* Fe<sub>2</sub>Co<sub>3</sub>Cu<sub>3</sub> (#115): EAM (force field) bulk modulus 128 GPa
* ZrHfCu (#129): SevenNet-l3i5 (machine-learned potential) bulk modulus 105 GPa
* Ta<sub>3</sub>Zr<sub>2</sub>CN<sub>4</sub> (#156): DFT (PBEsol) bulk modulus 293 GPa
* CoPt<sub>6</sub>Pd<sub>5</sub> (#65): EAM (force field) bulk modulus 270 GPa